Computed values

TlNa2PO4 (I-42m) was studied in mBJ, where its mean electron mass equals 0.81 m_e.
Within DFT-HSE06, GaCdSbSe (R3m) is found to have a lattice constant a of 4.336 Å, a lattice constant c of 21.35 Å, a density of 5.485 g/cm³, a mean distance to the nearest neighbour of 2.570 Å and a mean distance from Se to its 4 nearest neighbours of 2.637 Å.
Within HISS, Zr2PdAl2 (P4/mbm) is found to have a theoretical band gap of 0.00 eV.
PtZrHfS6 (Cm) was studied in DD-RSH-CAM, where its theoretical smallest direct gap equals 2.001 eV.
Within DFT-r2SCAN, Zn2BaO3 (Immm) (lattice fixed to that of SrZn2O3) is found to have a theoretical band gap of 2.26 eV.
Al2Ga2Sr2TeS7 (Cm) ([100] axis strained uniaxially by -1.2%) was studied in PET-OMAD-S (machine-learned potential), where its volume equals 23.7 Å³/atom.
Within DFT-r2SCAN, SnSc2ZnN4 (I-4) (lattice fixed to that of ZnAl2SnN4) is found to have a static permittivity of 10.1.
Within DFT-PBEsol, Ru2La2GeSi (P4mm) is found to have a bulk modulus of 79 GPa.
Within DFT (LDA), PtCu3 (Pmmm) is found to have a density of states within about 0.2 eV of the Fermi level of 0.344 states/eV per atom and a mean Fermi velocity of 6.821 10⁵ m/s.
In3Nb2HfTi6 (Cmmm) (under biaxial strain of +1.2% in the (001) plane) was studied in DFT-PBEsol (remark: without LO-TO splitting), where its top optical phonon equals 240 cm-1.
InMoZr2 (P4/mmm) was studied in DFT (LDA), where its volume equals 19.2 Å³/atom.
AlGa2ScN4 (P2/m) was studied in DFT-HSE06, where its theoretical band gap equals 2.61 eV.